Compound  Case  Method  Remark  Result
thermal ALD of Al3Ti on Al-terminated Al3Ti(110) from Ti(CH3)Cl3, then Al(N(CH3)2)3, then H2  doses: 10 Pa for 2 s then 100 Pa for 10 s then 100 Pa for 10 s, with 5 s purges  a mean-field microkinetic model on RPBE//rev-vdW-DF2 (worse than guessing on published processes)  this model missed its lab check; the model has no sink for the precursor's carbon, so any that stays limits growth; saturation is unsure, as dense layers rebuild the surface; no growth of Al3Ti; that may be false, as this functional puts deposition too far uphill  net GPC (Al, 200 °C) 0.00 atoms/nm²; net GPC (Ti, 200 °C) 0.00 atoms/nm²
thermal ALD of RuAl on Al-terminated RuAl(100) from Ru(chd)(CO)3, then Al(CH3)3  doses: 10 Pa for 2 s then 100 Pa for 10 s, with 5 s purges, chd: 1,3-cyclohexadiene  a mean-field microkinetic model on r2SCAN+rVV10//rev-vdW-DF2 (worse than guessing on published processes)  this model missed its lab check; growth from the precursor alone may be false; the model has no sink for the precursor's carbon, so any that stays limits growth; no growth of RuAl, with solid Al2O3 favoured; that may be false, as this functional puts deposition too far uphill; the co-reactant alone keeps depositing its own metal  net GPC (Al, 300 °C) 0.76 atoms/nm²; net GPC (Ru, 300 °C) 0.00 atoms/nm²
thermal ALD of TiAl on Al-terminated γ-TiAl(110) from TiI4, then AlH(CH3)2  doses: 10 Pa for 2 s then 100 Pa for 10 s, with 5 s purges  a mean-field microkinetic model on r2SCAN+rVV10//rev-vdW-DF2 (worse than guessing on published processes)  this model missed its lab check; some by-products' volatility is assumed; saturation is unsure, as dense layers rebuild the surface; the slab's lower magnetic state isn't used; no growth of TiAl, with solid TiC favoured; that may be false, as this functional puts deposition too far uphill; not yet steady  net GPC (Al, 100 °C) 0.014 atoms/nm²; net GPC (Ti, 100 °C) 0.00 atoms/nm²